## Co2Pt2Ni3 (Cmmm)
r²SCAN results
near-Fermi-level density of states (DOS, window half-width ≈ 0.2 eV): 0.707 states/eV per atom
spin polarisation of the electronic states near the Fermi level: -59.23 %
largest atomic spin magnetic moment: 2.069 Bohr magnetons